Zr3HfSe4Te4 (#8), antimony substituting for tellurium (site 4 of 4), 6.25% Sb; rMS-RPBEl; electronic density of states near the Fermi level (within about 0.4 eV) 0.230 states/eV per atom
La3Ni2N3P2 (I4/mmm), (100) surface, 7.5 Å film; r²SCAN; E_surf 1.48 J/m²
brownmillerite-type Al2Ca2O5, carbon substituting for aluminum (4-fold site), 1 in 8; OFR2; M_tot per cell 1 μ_B; maximum local spin moment 0.258 μ_B
VNbAs2Te2 (#15); MS-PBEl (remark: doubtful: it includes the strain energy of another functional's geometry); alloy formation enthalpy from the Immm parent compounds NbAsTe and VAsTe -13.38 meV atom⁻¹
Sr2P(110) surface (#227), 11.0 Å film; r²SCAN; electronic density of states near the Fermi level (within about 0.2 eV) 0.347 states/eV per atom
AlB2-type Zn2Sc(11-20) surface, 6.4 Å film; HSE; E_vac − EF 4.19 eV
InPd2Mg3(110) surface (#123), 6.6 Å film; r²SCAN+SOC; E_vac − EF 3.99 eV
Nb2HfSr3O9 (#123), neutral niobium vacancy, 30-atom cell, from the pure elements; r²SCAN; ΔEf 5.96 eV
MgBa2P2 (#36); HSE; computed minimum direct energy gap 1.808 eV
L21 InAg2Y(110) surface, 9.7 Å film; r²SCAN+rVV10; electronic density of states near the Fermi level (within about 0.2 eV) 0.538 states/eV per atom
CuLiNa10As4 (#10); PET-MAD-S 1.6 (machine-learned potential); polycrystalline transverse sound velocity 1.836 km/s; θD from elastic constants 215.9 K
AlTi2BaO6 (#8), neutral interstitial hydrogen, 30-atom cell; r²SCAN; displacement d_max of the most displaced host atom 0.207 Å
PtCs2H4 (#136), neutral hydrogen vacancy (site 2 of 2), 28-atom cell, from the pure elements; r²SCAN; ΔEf 1.46 eV
NbYO4(010) surface (#13), 16.2 Å film; LDA; EA 4.15 eV
MoHfSi4 (#123); PBEsol+DMFT; computed band gap Eg 0.00 eV
Pd5YMg2 (#139), lead substituting for magnesium, 1 in 8; HSE; electronic density of states near the Fermi level (within about 0.4 eV) 0.268 states/eV per atom
Sr2SnS3 (C2/c), (100) surface, 12.6 Å film; HISS; EA 1.36 eV
Ir4Rh2Co2Al7Ga (C2/m), close pair; HISS (remark: doubtful); electronic density of states near the Fermi level (within about 0.4 eV) 0.251 states/eV per atom
2H-NiBaO3, calcium substituting for barium, 1 in 6; r²SCAN; energy of substitution 0.87 eV
Al4PdSi(11-20) surface (#166), 6.3 Å film; mTASK (remark: doubtful); electronic density of states near the Fermi level (within about 0.2 eV) 0.293 states/eV per atom
Zn2Pt2Ti(001) surface (#12), 13.3 Å film; BEEF-vdW; electronic density of states near the Fermi level (within about 0.2 eV) 0.420 states/eV per atom
InY3Mg2 (#164); GGA-PBEsol; bulk elastic modulus 52 GPa
VCuAl, (001) film, about 8 Å thick; LDA; electronic density of states near the Fermi level (within about 0.2 eV) 0.599 states/eV per atom
InGaAl3Sb5 (Imm2), neutral In-on-Al antisite (site 3 of 3), 50-atom cell; HSEsol; computed largest energy gap near the Fermi level 1.204 eV; computed electronic gap between occupied and empty levels 1.204 eV